DFT results

According to TASK on r²SCAN geometries, Si$_{3}$Ge (P-4m2) doped with nitrogen to 7.5×10²⁰ cm⁻³ (6.25% of the germanium sites) (ordered alloy, periodic array of neutral dopants, at the undoped r2SCAN lattice, site symmetry m, no spin-orbit coupling) (remark: not checked against measurements; another form is close in energy, and other methods may prefer it) has a share of the conduction band edge on N of 2.4 % and a spin splitting of the conduction band edge (minority minus majority) of -0.184 eV.
According to r2SCAN, N-substituted 4H-SiC (P63mc, dopant concentration 7.6×10²⁰ cm⁻³, 1.56% of Si positions) (periodic array of neutral dopants, site beside 4 C (quasi-cubic), at the undoped r2SCAN lattice, site symmetry m, no spin-orbit coupling) (remark: not checked against measurements; another form is close in energy, and other methods may prefer it) has a share of the conduction band edge on N of 1.4 % and a spin splitting of the conduction band edge (minority minus majority) of 0.020 eV.
At the LAK on r²SCAN geometries level, Si (Fd-3m) with N on 1.85% of the Si sites (9.2×10²⁰ cm⁻³) (periodic array of neutral dopants, at the undoped r2SCAN lattice, site symmetry 3m, no spin-orbit coupling) (remark: not checked against measurements; another form is close in energy, and other methods may prefer it) shows a share of the conduction band edge on N of 2.7 % and a spin splitting of the conduction band edge (minority minus majority) of 0.127 eV.
According to r2SCAN, 4H-SiC (P63mc) doped with nitrogen to 1.0×10²¹ cm⁻³ (2.08% of the silicon sites) (periodic array of neutral dopants, site beside 4 C (hexagonal), at the undoped r2SCAN lattice, site symmetry 3m, no spin-orbit coupling) (remark: not checked against measurements; another form is close in energy, and other methods may prefer it) has a share of the conduction band edge on N of 1.7 % and a spin splitting of the conduction band edge (minority minus majority) of 0.014 eV.